First-principles data

formula & symmetry & method & total magnetic moment per atom [μB per atom] & lab value \\
\hline
Cu$_{2}$HgSiSe$_{4}$ & Pmn2$_{1}$, No. 31 & HSE06 & 0.00 & - \\
Sr$_{4}$Nb$_{2}$O$_{9}$ & P$\bar{3}$c1, No. 165 & r²SCAN & 0.00 & - \\
CuAlTe2 & I-42d & HSE06+D3 & 0.00 & - \\
CaLaCu$_{4}$ & Imm2, No. 44 & r²SCAN & 0.00 & - \\
KPt2Ge2 & I4/mmm & r²SCAN & 0.00 & - \\
Sn(OH)Br & C2/m, No. 12 & r2SCAN+rVV10 & 0.00 & - \\
K$_{2}$Sb$_{4}$S$_{7}$ & C2/c, No. 15 & r2SCAN+rVV10 & 0.00 & - \\
Ba$_{3}$Y$_{2}$O$_{6}$ & I4/mmm, No. 139 & r²SCAN & 0.00 & - \\
Co$_{13}$Ir$_{2}$ & P$\bar{1}$, No. 2 & r²SCAN & 1.75 & - \\
NaSrLaBr$_{6}$ & P3, No. 143 & HSE06 & 0.00 & - \\
NaZn$_{2}$GaTe$_{4}$ & I$\bar{4}$2m, No. 121 & HSE06 & 0.00 & - \\
Ti$_{4}$CO$_{5}$ & C2/m, No. 12 & PBEsol & 0.00 & - \\
Ba$_{2}$Sc$_{2}$O$_{5}$ & Pbam, No. 55 & HSE06 & 0.00 & - \\
CaPtCd & Pnma, No. 62 & r²SCAN & 0.00 & - \\
antiperovskite Mn$_{4}$N & - & r²SCAN & 1.16 & saturation moment per atom 0.234 μB (4.2 K, ferromagnetic component, neutron diffraction) \\
CaGa$_{2}$Te$_{4}$ & I422, No. 97 & r2SCAN+rVV10 & 0.00 & - \\
La$_{7}$Ir$_{5}$ & C2/m, No. 12 & r²SCAN & 0.00 & - \\
SrTa2Os2 & I4/mmm & r²SCAN & 0.00 & - \\
Pb$_{2}$TiO(AsO$_{4}$)$_{2}$ & P2$_{1}$/c, No. 14 & HSE06 & 0.00 & - \\
HfNb$_{5}$ & Cmmm, No. 65 & r²SCAN & 0.00 & - \\
YPd2Si & Pnma & r²SCAN & 0.00 & - \\
YInO$_{3}$ & I2$_{1}$2$_{1}$2$_{1}$, No. 24 & HSE06 & 0.00 & - \\
Cu$_{2}$CdSiSeS$_{3}$ & Cm, No. 8 & HSE06 & 0.00 & - \\
GaTiTaO$_{6}$ & P4$_{2}$nm, No. 102 & HSE06 & 0.00 & - \\
Na$_{2}$SrCl$_{4}$ & Cmc2$_{1}$, No. 36 & r²SCAN & 0.00 & - \\
HfZr$_{3}$O$_{8}$ & I$\bar{4}$2m, No. 121 & PBE0 & 0.00 & - \\
TaMoB$_{2}$ & Amm2, No. 38 & r²SCAN & 0.00 & - \\
TaV2C & P4/nmm & PBEsol & 0.00 & - \\
Zn2SnO4 & P4122 & HSE06 & 0.00 & - \\
NaYAs$_{4}$O$_{12}$ & C2/c, No. 15 & r2SCAN+rVV10 & 0.00 & - \\
Ruddlesden-Popper Ba$_{2}$PbO$_{4}$ & I4/mmm, No. 139 & r2SCAN0 & 0.00 & - \\
Ba$_{2}$PtGe$_{3}$ & P6/mmm, No. 191 & r²SCAN & 0.00 & - \\